La$_4$BaSi$_3$O$_{13}$ (space group P$\bar{3}$, no. 147), temperature: 300 | Boltzmann equation in the hybrid HSE06 | HSE06-BTE ⟨κ$_l$⟩ at room temperature 1.40 W/(m K) | lattice thermal conductivity along the least conductive direction at room temperature (BTE, HSE06) 1.32 W/(m K) | lattice thermal conductivity anisotropy ratio κ$_{max}$/κ$_{min}$ at room temperature (BTE, HSE06) 1.17 | mean phonon Γ/ω (HSE06, 300 K) 3.7 % | proportion of lattice thermal conductivity due to interband phonon tunnelling at room temperature (Boltzmann transport, HSE06) 34.07 %
CrF2 (space group P21/c), temperature: 300 | Boltzmann equation in the hybrid HSE06 (remark: without scattering by spins) | HSE06-BTE ⟨κ$_l$⟩ at room temperature 5.64 W/(m K) | HSE06 lattice thermal conductivity along the least conductive direction at room temperature 2.06 W/(m K) | lattice thermal conductivity anisotropy κ$_{max}$/κ$_{min}$ at room temperature (HSE06) 4.7
Si$_5$As$_2$ (space group C2/m, no. 12), temperature: 300 | Boltzmann equation in the hybrid HSE06 | HSE06-BTE ⟨κ$_l$⟩ at room temperature 33.13 W/(m K) | lattice thermal conductivity along the least conductive direction at room temperature (BTE, HSE06) 17.92 W/(m K) | lattice thermal conductivity anisotropy ratio κ$_{max}$/κ$_{min}$ at room temperature (BTE, HSE06) 3.24 | average phonon linewidth-to-frequency ratio at room temperature from the Boltzmann transport equation with HSE06 0.40 % | proportion of lattice thermal conductivity due to interband phonon tunnelling at room temperature (Boltzmann transport, HSE06) 0.00 %
NiNa$_2$O$_2$ (space group Cmc2$_1$, no. 36), temperature: 300 | Boltzmann equation in the hybrid HSE06 | HSE06-BTE ⟨κ$_l$⟩ at room temperature 9.19 W/(m K) | HSE06 lattice thermal conductivity along the least conductive direction at room temperature 3.11 W/(m K) | lattice thermal conductivity anisotropy κ$_{max}$/κ$_{min}$ at room temperature (HSE06) 6.6 | mean phonon Γ/ω (HSE06, 300 K) 2.0 % | proportion of lattice thermal conductivity due to interband phonon tunnelling at room temperature (Boltzmann transport, HSE06) 4.01 %
2H-AlN, temperature: 300 | Boltzmann equation in the hybrid HSE06 | HSE06-BTE ⟨κ$_l$⟩ at room temperature 332.96 W/(m K) | lattice thermal conductivity along the least conductive direction at room temperature (BTE, HSE06) 311.84 W/(m K) | lattice thermal conductivity anisotropy ratio κ$_{max}$/κ$_{min}$ at room temperature (BTE, HSE06) 1.10 | average phonon linewidth-to-frequency ratio at room temperature from the Boltzmann transport equation with HSE06 0.20 % | proportion of lattice thermal conductivity due to interband phonon tunnelling at room temperature (Boltzmann transport, HSE06) 0.00 % [measured: thermal conductivity 2.5 W/(cm K), or 250 W/(m K) (single crystal, 300 K, grown by sublimation)]
Mg2AsN3 (space group Cmc21), temperature: 300 | Boltzmann equation in the hybrid HSE06 | HSE06-BTE ⟨κ$_l$⟩ at room temperature 44.23 W/(m K) | HSE06 lattice thermal conductivity along the least conductive direction at room temperature 39.4 W/(m K) | lattice thermal conductivity anisotropy ratio κ$_{max}$/κ$_{min}$ at room temperature (BTE, HSE06) 1.30 | average phonon linewidth-to-frequency ratio at room temperature from the Boltzmann transport equation with HSE06 0.62 % | proportion of lattice thermal conductivity due to interband phonon tunnelling at room temperature (Boltzmann transport, HSE06) 0.66 %
VAlBe$_2$O$_6$ (space group P$\bar{1}$, no. 2), temperature: 300, grain: 20 | Boltzmann equation in the hybrid HSE06 | HSE06-BTE ⟨κ$_l$⟩ at room temperature 14.09 W/(m K) | lattice thermal conductivity along the least conductive direction at room temperature (BTE, HSE06) 10.90 W/(m K) | lattice thermal conductivity anisotropy ratio κ$_{max}$/κ$_{min}$ at room temperature (BTE, HSE06) 1.60 | average phonon linewidth-to-frequency ratio at room temperature from the Boltzmann transport equation with HSE06 1.27 % | proportion of lattice thermal conductivity due to interband phonon tunnelling at room temperature (Boltzmann transport, HSE06) 4.69 % | directionally averaged HSE06 κ$_L$ at room temperature with 20 nm grains 5.3 W/(m K)
Te2O5 (space group P21212), temperature: 300 | Boltzmann equation in the hybrid HSE06 | HSE06-BTE ⟨κ$_l$⟩ at room temperature 5.33 W/(m K) | HSE06 lattice thermal conductivity along the least conductive direction at room temperature 2.31 W/(m K) | lattice thermal conductivity anisotropy κ$_{max}$/κ$_{min}$ at room temperature (HSE06) 3.6 | mean phonon Γ/ω (HSE06, 300 K) 1.5 % | proportion of lattice thermal conductivity due to interband phonon tunnelling at room temperature (Boltzmann transport, HSE06) 4.85 %
zincblende MgTe, temperature: 300 | Boltzmann equation in the hybrid HSE06 | HSE06-BTE ⟨κ$_l$⟩ at room temperature 17.80 W/(m K) | lattice thermal conductivity along the least conductive direction at room temperature (BTE, HSE06) 17.80 W/(m K) | lattice thermal conductivity anisotropy ratio κ$_{max}$/κ$_{min}$ at room temperature (BTE, HSE06) 1.00 | average phonon linewidth-to-frequency ratio at room temperature from the Boltzmann transport equation with HSE06 0.84 % | proportion of lattice thermal conductivity due to interband phonon tunnelling at room temperature (Boltzmann transport, HSE06) 0.66 %
HgAl2SnAs4 (space group I-42m), temperature: 300, grain: 50 | Boltzmann equation in the hybrid HSE06 | HSE06-BTE ⟨κ$_l$⟩ at room temperature 6.62 W/(m K) | lattice thermal conductivity along the least conductive direction at room temperature (BTE, HSE06) 5.16 W/(m K) | lattice thermal conductivity anisotropy ratio κ$_{max}$/κ$_{min}$ at room temperature (BTE, HSE06) 1.42 | average phonon linewidth-to-frequency ratio at room temperature from the Boltzmann transport equation with HSE06 0.86 % | proportion of lattice thermal conductivity due to interband phonon tunnelling at room temperature (Boltzmann transport, HSE06) 1.15 % | directionally averaged HSE06 κ$_L$ at room temperature with 50 nm grains 2.7 W/(m K)
Be$_3$TeSe$_2$ (space group Cc, no. 9), temperature: 300 | Boltzmann equation in the hybrid HSE06 | HSE06-BTE ⟨κ$_l$⟩ at room temperature 42.71 W/(m K) | lattice thermal conductivity along the least conductive direction at room temperature (BTE, HSE06) 39.10 W/(m K) | lattice thermal conductivity anisotropy ratio κ$_{max}$/κ$_{min}$ at room temperature (BTE, HSE06) 1.16 | average phonon linewidth-to-frequency ratio at room temperature from the Boltzmann transport equation with HSE06 0.21 % | proportion of lattice thermal conductivity due to interband phonon tunnelling at room temperature (Boltzmann transport, HSE06) 0.30 %
BeGe$_4$O$_9$ (space group C2/m, no. 12), temperature: 300 | Boltzmann equation in the hybrid HSE06 | HSE06-BTE ⟨κ$_l$⟩ at room temperature 27.26 W/(m K) | average phonon linewidth-to-frequency ratio at room temperature from the Boltzmann transport equation with HSE06 0.94 % | proportion of lattice thermal conductivity due to interband phonon tunnelling at room temperature (Boltzmann transport, HSE06) 2.69 %
Mg12Se2S21 (space group P3), temperature: 300 | Boltzmann equation in the hybrid HSE06 | HSE06-BTE ⟨κ$_l$⟩ at room temperature 1.45 W/(m K) | lattice thermal conductivity along the least conductive direction at room temperature (BTE, HSE06) 1.41 W/(m K) | lattice thermal conductivity anisotropy ratio κ$_{max}$/κ$_{min}$ at room temperature (BTE, HSE06) 1.09 | average phonon linewidth-to-frequency ratio at room temperature from the Boltzmann transport equation with HSE06 3.08 % | proportion of lattice thermal conductivity due to interband phonon tunnelling at room temperature (Boltzmann transport, HSE06) 45.79 %
AuBa$_2$As (space group Fm$\bar{3}$m, no. 225), temperature: 300 | Boltzmann equation in the hybrid HSE06 | HSE06-BTE ⟨κ$_l$⟩ at room temperature 0.92 W/(m K) | lattice thermal conductivity along the least conductive direction at room temperature (BTE, HSE06) 0.92 W/(m K) | lattice thermal conductivity anisotropy ratio κ$_{max}$/κ$_{min}$ at room temperature (BTE, HSE06) 1.00 | average phonon linewidth-to-frequency ratio at room temperature from the Boltzmann transport equation with HSE06 4.45 % | proportion of lattice thermal conductivity due to interband phonon tunnelling at room temperature (Boltzmann transport, HSE06) 10.12 %
Al$_2$MgSiP$_4$ (space group I$\bar{4}$2m, no. 121), temperature: 300 | Boltzmann equation in the hybrid HSE06 | HSE06-BTE ⟨κ$_l$⟩ at room temperature 43.44 W/(m K) | lattice thermal conductivity along the least conductive direction at room temperature (BTE, HSE06) 42.98 W/(m K) | lattice thermal conductivity anisotropy ratio κ$_{max}$/κ$_{min}$ at room temperature (BTE, HSE06) 1.02 | average phonon linewidth-to-frequency ratio at room temperature from the Boltzmann transport equation with HSE06 0.40 % | proportion of lattice thermal conductivity due to interband phonon tunnelling at room temperature (Boltzmann transport, HSE06) 0.37 %
Ti$_2$Bi$_2$O$_7$ (space group P2$_1$, no. 4), temperature: 300 | Boltzmann equation in the hybrid HSE06 | HSE06-BTE ⟨κ$_l$⟩ at room temperature 1.34 W/(m K) | lattice thermal conductivity along the least conductive direction at room temperature (BTE, HSE06) 1.05 W/(m K) | lattice thermal conductivity anisotropy ratio κ$_{max}$/κ$_{min}$ at room temperature (BTE, HSE06) 1.73 | mean phonon Γ/ω (HSE06, 300 K) 6.0 % | off-diagonal share of the phonon thermal conductivity at room temperature calculated with HSE06 64 %